Relaxed structures from a DFT study of interstitial Mn at the Frank partial of interstitial type in Si (Fd-3m)

They can include metastable forms and reference structures, such as a clean host or a free molecule. Learned potentials proposed many of the starting structures, and made any amorphous part.

The defect in the dipole's cell (MnSi624, charge -1, net moment 4 μB), relaxed in r2SCAN:
625
Lattice="20.0514 -20.3168 -0.0005 20.2121 20.3168 -0.0013 0 0 15.3992" pbc="T T T"
Si 25.351 -12.405 0.019
Si 18.643 -9.756 0.02
Si 14.123 -9.131 0.007
Si 20.893 -9.013 0.038
Si 14.142 -6.746 0.044
Si 29.948 4.382 -0.003
Si 25.564 6.794 0.033
Si 18.806 9.018 0.035
Si 25.59 9.185 0
Si 21.055 9.769 0.014
Si 14.34 12.39 0.016
Si 25.367 -10.064 0.055
Si 27.654 -9.542 0.098
Si 27.65 -7.164 0.11
Si 20.924 -6.661 0.076
Si 29.921 -6.596 0.119
Si 23.204 -5.978 0.093
Si 16.376 -5.886 0.066
Si 23.263 -3.599 0.13
Si 16.393 -3.509 0.116
Si 11.807 -2.804 0.12
Si 18.671 -2.735 0.123
Si 21.045 2.748 0.12
Si 27.859 3.168 0.066
Si 23.32 3.531 0.106
Si 16.458 3.602 0.135
Si 23.335 5.911 0.059
Si 16.502 5.977 0.095
Si 9.777 6.552 0.129
Si 18.781 6.667 0.073
Si 12.044 7.13 0.114
Si 12.043 9.509 0.096
Si 14.326 10.047 0.054
Si 29.935 -4.21 0.152
Si 25.554 -2.889 0.15
Si 18.726 -0.364 0.186
Si 21.002 0.375 0.182
Si 14.171 2.893 0.164
Si 9.757 4.157 0.175
Si 25.635 -0.456 0.256
Si 14.183 0.474 0.278
Si 11.922 -0.293 0.426
Si 28.002 0.107 0.37
Si 8.298 -1.338 1.474
Si 6.01 -1.138 1.599
Si 33.689 1.164 1.627
Si 31.424 1.426 1.604
Si 35.834 -1.945 1.746
Si 33.725 -1.102 1.695
Si 5.948 1.123 1.656
Si 3.837 1.951 1.741
Si 37.797 1.981 1.738
Si 22.082 18.348 1.734
Si 19.733 -19.148 1.754
Si 17.549 -15.993 1.845
Si 6.396 -4.766 1.841
Si 8.514 -3.631 1.842
Si 22.134 16.006 1.835
Si 19.934 19.157 1.753
Si 24.111 -16.067 1.871
Si 19.745 -15.205 1.86
Si 26.438 -13.261 1.943
Si 13.081 -13.166 1.883
Si 19.744 -12.874 1.901
Si 15.264 -12.207 1.898
Si 21.981 -12.15 1.92
Si 15.271 -9.852 1.931
Si 10.808 -9.55 1.899
Si 17.5 -9.008 1.949
Si 10.866 -7.178 1.892
Si 33.334 -4.753 1.901
Si 35.624 -4.248 1.868
Si 31.187 3.729 1.906
Si 6.357 4.732 1.899
Si 33.305 4.831 1.856
Si 28.83 7.245 1.904
Si 22.205 9.031 1.942
Si 28.892 9.615 1.9
Si 24.433 9.892 1.923
Si 17.711 12.152 1.915
Si 24.443 12.249 1.886
Si 19.946 12.881 1.895
Si 13.256 13.24 1.944
Si 26.627 13.225 1.867
Si 19.939 15.213 1.853
Si 28.74 -10.456 2.027
Si 22.005 -9.815 1.96
Si 24.281 -9.194 1.982
Si 31.005 -7.521 2.032
Si 24.307 -6.832 2.015
Si 17.522 -6.647 1.988
Si 26.588 -6.221 2.038
Si 12.982 -6.013 1.973
Si 19.785 -5.879 2.004
Si 12.978 -3.582 2.036
Si 19.825 -3.516 2.042
Si 15.237 -2.729 2.048
Si 24.474 2.745 2.036
Si 19.892 3.528 2.041
Si 19.924 5.892 2.001
Si 26.711 6.074 1.977
Si 13.112 6.199 2.043
Si 22.186 6.668 1.982
Si 15.393 6.821 2.017
Si 8.693 7.484 2.039
Si 15.416 9.184 1.981
Si 17.691 9.815 1.956
Si 10.958 10.422 2.025
Si 26.63 -3.816 2.068
Si 28.921 -3.231 2.144
Si 22.115 -2.79 2.055
Si 22.162 -0.412 2.103
Si 24.441 0.345 2.137
Si 17.583 0.423 2.118
Si 17.604 2.798 2.062
Si 10.793 3.151 2.135
Si 26.707 3.656 2.052
Si 13.074 3.794 2.079
Si 15.316 -0.337 2.174
Si 28.866 -0.832 2.431
Si 10.879 0.716 2.426
Si 8.825 -0.068 3.336
Si 30.862 0.058 3.379
Si 5.032 -1.928 3.546
Si 32.541 -1.591 3.617
Si 2.876 -1.161 3.649
Si 7.148 1.593 3.576
Si 34.658 1.951 3.575
Si 20.748 -18.345 3.684
Si 36.838 -1.143 3.671
Si 2.835 1.152 3.666
Si 36.808 1.173 3.662
Si 18.924 18.353 3.684
Si 20.822 -16.003 3.78
Si 23.04 -15.268 3.8
Si 16.456 -15.221 3.777
Si 23.072 -12.955 3.842
Si 16.423 -12.897 3.817
Si 18.637 -12.096 3.831
Si 11.952 -10.212 3.825
Si 9.716 -6.528 3.807
Si 5.19 -4.217 3.758
Si 9.739 -4.143 3.792
Si 32.253 -3.884 3.819
Si 7.442 3.876 3.82
Si 29.934 4.208 3.824
Si 34.498 4.243 3.769
Si 29.975 6.588 3.821
Si 32.11 7.744 3.808
Si 27.744 10.264 3.826
Si 21.06 12.11 3.824
Si 27.798 12.624 3.8
Si 23.273 12.92 3.808
Si 16.619 12.954 3.838
Si 23.232 15.242 3.766
Si 16.646 15.269 3.795
Si 18.862 16.009 3.774
Si 25.353 -12.401 3.869
Si 25.37 -10.059 3.905
Si 18.645 -9.755 3.87
Si 27.656 -9.534 3.947
Si 14.111 -9.147 3.859
Si 20.895 -9.012 3.888
Si 14.137 -6.756 3.895
Si 20.924 -6.661 3.925
Si 23.203 -5.978 3.942
Si 16.371 -5.89 3.917
Si 27.9 2.816 3.948
Si 23.336 5.91 3.91
Si 16.502 5.977 3.944
Si 18.781 6.667 3.923
Si 25.56 6.808 3.896
Si 18.807 9.018 3.884
Si 25.586 9.194 3.857
Si 12.043 9.509 3.947
Si 21.056 9.769 3.864
Si 14.327 10.045 3.905
Si 14.342 12.387 3.869
Si 27.657 -7.154 3.96
Si 29.929 -6.598 3.98
Si 29.95 -4.214 4.028
Si 23.251 -3.602 3.979
Si 16.391 -3.512 3.965
Si 25.538 -2.898 4
Si 11.807 -2.804 3.971
Si 18.67 -2.737 3.971
Si 18.729 -0.366 4.031
Si 21.008 0.374 4.022
Si 21.045 2.747 3.969
Si 14.172 2.891 4.013
Si 23.32 3.527 3.956
Si 16.459 3.602 3.984
Si 9.757 4.157 4.025
Si 9.777 6.551 3.979
Si 12.044 7.13 3.965
Si 25.533 -0.474 4.106
Si 14.183 0.474 4.126
Si 27.799 0.271 4.229
Si 11.921 -0.293 4.275
Si 8.297 -1.337 5.324
Si 31.38 1.349 5.345
Si 6.01 -1.136 5.449
Si 33.742 -1.112 5.538
Si 5.945 1.124 5.506
Si 33.669 1.15 5.469
Si 19.741 -19.148 5.61
Si 35.848 -1.949 5.6
Si 3.832 1.951 5.594
Si 37.809 1.982 5.597
Si 22.081 18.35 5.584
Si 19.933 19.158 5.606
Si 24.11 -16.066 5.722
Si 17.55 -15.992 5.696
Si 19.746 -15.204 5.71
Si 13.067 -13.197 5.727
Si 15.251 -12.223 5.744
Si 10.804 -9.556 5.748
Si 10.866 -7.183 5.741
Si 6.395 -4.764 5.694
Si 33.336 -4.741 5.745
Si 35.629 -4.251 5.719
Si 8.513 -3.63 5.694
Si 31.173 3.652 5.704
Si 6.357 4.733 5.748
Si 33.289 4.791 5.701
Si 28.824 7.231 5.749
Si 28.891 9.603 5.749
Si 24.441 12.251 5.739
Si 19.945 12.882 5.745
Si 26.626 13.227 5.721
Si 19.94 15.213 5.703
Si 22.133 16.009 5.684
Si 26.439 -13.26 5.793
Si 19.747 -12.872 5.752
Si 21.983 -12.149 5.77
Si 15.264 -9.864 5.779
Si 22.007 -9.813 5.81
Si 24.284 -9.19 5.831
Si 17.495 -9.015 5.798
Si 17.518 -6.653 5.837
Si 12.98 -6.016 5.823
Si 26.721 6.039 5.811
Si 22.186 6.665 5.832
Si 22.205 9.029 5.793
Si 15.416 9.182 5.831
Si 17.691 9.815 5.806
Si 24.43 9.895 5.778
Si 17.711 12.151 5.766
Si 13.257 13.249 5.792
Si 28.741 -10.453 5.875
Si 31.009 -7.522 5.887
Si 24.308 -6.827 5.864
Si 26.59 -6.214 5.887
Si 19.781 -5.884 5.853
Si 26.627 -3.806 5.918
Si 12.977 -3.584 5.885
Si 19.818 -3.52 5.893
Si 22.105 -2.794 5.906
Si 15.236 -2.73 5.897
Si 24.471 2.738 5.888
Si 17.604 2.797 5.911
Si 19.891 3.526 5.891
Si 26.727 3.596 5.867
Si 13.074 3.792 5.928
Si 19.924 5.89 5.851
Si 13.113 6.196 5.891
Si 15.393 6.82 5.866
Si 8.693 7.486 5.888
Si 10.96 10.421 5.877
Si 28.907 -3.169 5.966
Si 22.134 -0.418 5.96
Si 15.316 -0.338 6.022
Si 24.399 0.341 6.004
Si 17.583 0.421 5.964
Si 10.794 3.15 5.984
Si 28.818 -0.724 6.247
Si 10.881 0.716 6.276
Si 8.827 -0.067 7.185
Si 30.852 0.072 7.196
Si 5.032 -1.925 7.396
Si 32.528 -1.589 7.448
Si 7.149 1.593 7.424
Si 34.64 1.943 7.419
Si 20.744 -18.345 7.544
Si 2.876 -1.16 7.501
Si 36.837 -1.143 7.526
Si 2.832 1.152 7.521
Si 36.795 1.171 7.508
Si 18.923 18.353 7.538
Si 20.82 -16.003 7.631
Si 23.039 -15.268 7.65
Si 16.45 -15.225 7.626
Si 5.187 -4.213 7.607
Si 9.74 -4.145 7.641
Si 34.493 4.235 7.618
Si 23.229 15.248 7.615
Si 16.648 15.268 7.647
Si 18.863 16.01 7.625
Si 23.072 -12.955 7.692
Si 16.418 -12.902 7.664
Si 25.353 -12.401 7.718
Si 18.633 -12.099 7.679
Si 11.951 -10.222 7.671
Si 18.642 -9.758 7.719
Si 14.108 -9.153 7.707
Si 20.892 -9.015 7.737
Si 14.135 -6.761 7.744
Si 9.716 -6.532 7.656
Si 32.249 -3.88 7.665
Si 7.442 3.876 7.669
Si 29.951 4.169 7.652
Si 29.979 6.56 7.655
Si 25.568 6.777 7.735
Si 32.106 7.731 7.652
Si 18.805 9.018 7.734
Si 25.591 9.174 7.7
Si 21.053 9.769 7.713
Si 27.745 10.253 7.674
Si 21.058 12.111 7.673
Si 14.343 12.391 7.717
Si 27.799 12.616 7.65
Si 23.268 12.928 7.655
Si 16.621 12.953 7.689
Si 25.37 -10.059 7.754
Si 27.657 -9.534 7.795
Si 27.655 -7.153 7.808
Si 20.92 -6.664 7.775
Si 29.921 -6.577 7.817
Si 23.2 -5.98 7.792
Si 16.369 -5.894 7.766
Si 23.244 -3.604 7.829
Si 16.388 -3.515 7.815
Si 11.808 -2.805 7.82
Si 18.664 -2.74 7.822
Si 21.042 2.744 7.819
Si 27.889 2.815 7.807
Si 23.319 3.522 7.808
Si 16.458 3.6 7.833
Si 23.335 5.904 7.76
Si 16.501 5.975 7.794
Si 9.778 6.551 7.827
Si 18.779 6.666 7.772
Si 12.045 7.125 7.813
Si 12.046 9.501 7.793
Si 14.327 10.047 7.754
Si 29.938 -4.179 7.856
Si 25.53 -2.899 7.852
Si 18.717 -0.368 7.883
Si 20.99 0.372 7.877
Si 14.171 2.891 7.863
Si 9.757 4.156 7.874
Si 25.516 -0.477 7.96
Si 14.185 0.473 7.977
Si 11.924 -0.294 8.125
Si 27.773 0.289 8.092
Si 8.299 -1.336 9.172
Si 31.37 1.355 9.172
Si 6.011 -1.136 9.299
Si 33.656 1.149 9.32
Si 35.828 -1.947 9.448
Si 33.716 -1.114 9.385
Si 5.95 1.124 9.356
Si 3.839 1.951 9.443
Si 22.083 18.35 9.437
Si 19.721 -19.147 9.464
Si 17.541 -15.995 9.547
Si 6.394 -4.762 9.54
Si 8.513 -3.629 9.541
Si 37.781 1.979 9.454
Si 22.133 16.009 9.536
Si 19.935 19.158 9.458
Si 24.111 -16.067 9.571
Si 19.74 -15.207 9.56
Si 26.438 -13.261 9.642
Si 13.065 -13.2 9.573
Si 19.743 -12.876 9.6
Si 15.249 -12.225 9.592
Si 21.979 -12.152 9.619
Si 15.263 -9.866 9.628
Si 10.805 -9.563 9.595
Si 17.493 -9.017 9.647
Si 10.867 -7.188 9.589
Si 33.331 -4.74 9.594
Si 35.625 -4.25 9.567
Si 31.172 3.65 9.556
Si 6.357 4.732 9.598
Si 33.287 4.789 9.552
Si 28.834 7.206 9.594
Si 22.202 9.031 9.64
Si 28.896 9.586 9.594
Si 24.426 9.901 9.61
Si 17.712 12.151 9.617
Si 24.439 12.256 9.579
Si 19.946 12.882 9.595
Si 13.254 13.249 9.639
Si 26.624 13.231 9.565
Si 19.94 15.214 9.554
Si 28.74 -10.457 9.723
Si 22.003 -9.817 9.659
Si 24.28 -9.195 9.68
Si 31.008 -7.531 9.715
Si 24.303 -6.833 9.713
Si 17.516 -6.655 9.686
Si 26.585 -6.222 9.735
Si 12.981 -6.018 9.672
Si 19.778 -5.887 9.703
Si 12.978 -3.586 9.735
Si 19.813 -3.523 9.742
Si 15.236 -2.731 9.748
Si 24.468 2.734 9.741
Si 19.888 3.526 9.74
Si 26.726 3.592 9.728
Si 19.922 5.89 9.699
Si 26.721 6.035 9.666
Si 13.113 6.197 9.742
Si 22.182 6.667 9.678
Si 15.393 6.819 9.715
Si 8.692 7.483 9.737
Si 15.417 9.182 9.679
Si 17.691 9.815 9.657
Si 10.96 10.415 9.716
Si 26.619 -3.816 9.766
Si 28.898 -3.181 9.81
Si 22.099 -2.798 9.757
Si 22.122 -0.421 9.81
Si 17.583 0.421 9.82
Si 17.602 2.796 9.761
Si 10.794 3.151 9.834
Si 13.074 3.793 9.779
Si 15.316 -0.338 9.875
Si 24.382 0.336 9.857
Si 28.796 -0.738 10.083
Si 10.882 0.716 10.125
Si 8.828 -0.068 11.035
Si 30.823 0.077 11.017
Si 5.034 -1.927 11.246
Si 32.502 -1.585 11.299
Si 7.152 1.593 11.275
Si 34.594 1.935 11.292
Si 20.748 -18.346 11.386
Si 2.878 -1.16 11.351
Si 36.831 -1.143 11.369
Si 2.836 1.152 11.367
Si 36.761 1.171 11.369
Si 18.919 18.354 11.385
Si 20.819 -16.005 11.479
Si 23.038 -15.27 11.499
Si 16.443 -15.229 11.478
Si 23.069 -12.958 11.541
Si 16.415 -12.905 11.513
Si 18.631 -12.103 11.528
Si 11.953 -10.22 11.52
Si 9.716 -6.527 11.5
Si 5.189 -4.216 11.457
Si 9.739 -4.142 11.488
Si 32.242 -3.884 11.513
Si 7.443 3.877 11.52
Si 29.949 4.151 11.514
Si 34.481 4.232 11.473
Si 29.991 6.551 11.509
Si 32.111 7.733 11.5
Si 25.582 9.203 11.534
Si 27.744 10.263 11.509
Si 21.06 12.11 11.523
Si 27.799 12.623 11.491
Si 23.273 12.92 11.505
Si 16.619 12.955 11.538
Si 23.232 15.242 11.465
Si 16.644 15.27 11.496
Si 18.86 16.01 11.474
Si 25.35 -12.407 11.567
Si 25.365 -10.066 11.603
Si 18.639 -9.761 11.568
Si 27.651 -9.544 11.644
Si 14.11 -9.151 11.555
Si 20.889 -9.019 11.587
Si 14.136 -6.76 11.593
Si 20.916 -6.668 11.624
Si 29.922 -6.62 11.647
Si 23.194 -5.989 11.642
Si 16.371 -5.892 11.616
Si 23.332 5.912 11.606
Si 16.502 5.976 11.644
Si 18.78 6.666 11.622
Si 25.551 6.822 11.56
Si 18.806 9.018 11.584
Si 12.043 9.509 11.643
Si 21.055 9.769 11.563
Si 14.327 10.044 11.601
Si 14.342 12.386 11.562
Si 27.648 -7.168 11.655
Si 29.939 -4.245 11.669
Si 23.237 -3.613 11.678
Si 16.39 -3.513 11.666
Si 25.521 -2.92 11.703
Si 11.808 -2.803 11.669
Si 18.668 -2.738 11.674
Si 18.725 -0.366 11.738
Si 21.002 0.374 11.738
Si 21.04 2.746 11.668
Si 27.886 2.8 11.669
Si 14.172 2.892 11.713
Si 23.313 3.528 11.655
Si 16.458 3.601 11.684
Si 9.757 4.157 11.724
Si 9.778 6.551 11.677
Si 12.044 7.13 11.663
Si 25.495 -0.496 11.805
Si 14.184 0.474 11.827
Si 27.745 0.235 11.937
Si 11.923 -0.293 11.975
Si 8.3 -1.338 13.023
Si 31.271 1.314 13.041
Si 6.012 -1.137 13.149
Si 33.71 -1.108 13.227
Si 5.949 1.123 13.205
Si 33.583 1.158 13.199
Si 19.732 -19.149 13.305
Si 35.825 -1.941 13.291
Si 3.838 1.951 13.291
Si 37.795 1.978 13.29
Si 22.082 18.348 13.284
Si 19.933 19.157 13.305
Si 24.111 -16.067 13.421
Si 17.544 -15.996 13.394
Si 19.741 -15.209 13.409
Si 13.067 -13.197 13.422
Si 19.739 -12.879 13.45
Si 15.253 -12.224 13.441
Si 10.807 -9.549 13.439
Si 10.865 -7.178 13.435
Si 6.396 -4.766 13.39
Si 33.332 -4.753 13.434
Si 35.622 -4.246 13.415
Si 8.514 -3.632 13.391
Si 6.357 4.732 13.448
Si 33.283 4.786 13.413
Si 28.83 7.243 13.421
Si 28.891 9.613 13.433
Si 24.443 12.249 13.434
Si 19.945 12.882 13.445
Si 26.628 13.225 13.415
Si 19.939 15.214 13.403
Si 22.134 16.006 13.385
Si 26.438 -13.261 13.492
Si 21.975 -12.159 13.469
Si 15.265 -9.863 13.477
Si 21.995 -9.826 13.509
Si 24.269 -9.212 13.531
Si 17.496 -9.015 13.497
Si 17.52 -6.652 13.537
Si 12.982 -6.013 13.52
Si 26.686 3.698 13.511
Si 31.147 3.657 13.451
Si 26.699 6.1 13.48
Si 22.185 6.668 13.529
Si 22.205 9.031 13.491
Si 15.416 9.183 13.53
Si 17.691 9.815 13.506
Si 24.433 9.891 13.469
Si 17.711 12.151 13.466
Si 13.254 13.239 13.484
Si 28.739 -10.456 13.574
Si 31.004 -7.521 13.575
Si 24.286 -6.856 13.563
Si 26.561 -6.26 13.586
Si 19.783 -5.882 13.554
Si 26.588 -3.871 13.614
Si 12.977 -3.582 13.584
Si 19.823 -3.517 13.594
Si 28.872 -3.331 13.607
Si 22.113 -2.79 13.611
Si 15.237 -2.729 13.597
Si 24.468 2.749 13.584
Si 17.604 2.798 13.612
Si 19.891 3.527 13.591
Si 13.074 3.794 13.629
Si 19.923 5.891 13.55
Si 13.112 6.199 13.592
Si 15.393 6.821 13.566
Si 8.692 7.484 13.587
Si 10.957 10.422 13.572
Si 22.154 -0.411 13.671
Si 15.315 -0.336 13.724
Si 24.431 0.348 13.727
Si 17.582 0.422 13.669
Si 10.794 3.151 13.684
Si 28.777 -0.966 13.814
Si 10.881 0.716 13.976
Si 30.769 -0.211 14.749
Si 8.827 -0.069 14.885
Si 5.034 -1.928 15.095
Si 7.151 1.593 15.125
Si 34.629 1.954 15.111
Si 20.749 -18.346 15.233
Si 32.565 -1.646 15.165
Si 2.878 -1.161 15.199
Si 36.829 -1.143 15.217
Si 2.836 1.151 15.215
Si 36.784 1.172 15.201
Si 18.917 18.355 15.233
Si 20.82 -16.004 15.329
Si 23.039 -15.27 15.349
Si 16.455 -15.221 15.326
Si 5.19 -4.217 15.306
Si 9.739 -4.144 15.34
Mn 29.794 1.828 15.31
Si 34.496 4.245 15.323
Si 27.799 12.618 15.345
Si 23.232 15.242 15.315
Si 16.643 15.271 15.344
Si 18.86 16.011 15.323
Si 23.07 -12.957 15.391
Si 16.419 -12.898 15.365
Si 18.634 -12.098 15.379
Si 11.966 -10.175 15.369
Si 9.717 -6.531 15.353
Si 32.251 -3.927 15.363
Si 7.442 3.877 15.37
Si 30.019 6.712 15.353
Si 32.153 7.796 15.352
Si 27.747 10.256 15.367
Si 21.06 12.11 15.373
Si 23.273 12.92 15.356
Si 16.618 12.956 15.387
